Q: What does DD-RSH-CAM give for an Ag substitutional on In in indium(III) antimonide-I (remark: this charge state isn't settled)?
A: The distance from the Ag atom to its nearest neighbour, Sb (charge 0) is 2.69 Å, the displacement of the Ag atom from the lattice site (charge 0) is 0.08 Å, the distance from the Ag atom to its nearest neighbour, Sb (charge -1) is 2.70 Å, the displacement of the Ag atom from the lattice site (charge -1) is 0.06 Å, the distance from the Ag atom to its nearest neighbour, Sb (charge -2) is 2.69 Å and the displacement of the Ag atom from the lattice site (charge -2) is 0.04 Å.